| formula | system | theory | remark | log10 of the rate constant in s⁻¹ (200 °C) | log10 of the rate constant in s⁻¹ (300 °C) | log10 of the rate constant in s⁻¹ (400 °C) |
|---|---|---|---|---|---|---|
| outward diffusion of F at the Si/Ti-terminated TiSi(210) surface | axes b < c < a, the most weakly bound atom of an adsorbed layer of 5.1 F atoms/nm² (5 per cell), with the others left on the surface, from its most stable site 2.15 to 4.3 Å deep to that up to 2.15 Å deep | r2SCAN+rVV10 + harmonic transition-state theory on rescaled rev-vdW-DF2 geometries and vibrations | not checked against measurements | 2.6 | 4.4 | 5.7 |
| migration of the F atom from a deeper site toward the Si-terminated (111) surface of NiSi₂ | the most weakly bound atom of an adsorbed layer of 5.9 F atoms/nm² (3 per cell), with the others left on the surface, from its most stable site 2.58 to 5.16 Å deep to that up to 2.58 Å deep | r2SCAN+rVV10 + harmonic transition-state theory on rescaled rev-vdW-DF2 geometries and vibrations | not checked against measurements; a whole plane shifted sideways, so it may depend on the slab's size | 4.1 | 5.5 | 6.5 |